| Formula | Functional | Remark | Reaction energy from total electronic energies [eV] | Gibbs free energy of reaction at 200 °C and 1 bar partial pressure of each gas [eV] | Gibbs free energy of reaction at 300 °C and 1 bar partial pressure of each gas [eV] | Gibbs free energy of reaction at 400 °C and 1 bar partial pressure of each gas [eV] |
|---|---|---|---|---|---|---|
| reaction 5/3 AlH3(N(CH3)3)(g) + MoCl5(g) → Mo(s) + 5/3 AlCl3(g) + 5/3 N(CH3)3(g) + 5/2 H2(g) | rev-vdW-DF2 | this method missed its lab check, putting depositions too far uphill | -4.30 | -6.28 | -6.66 | -7.04 |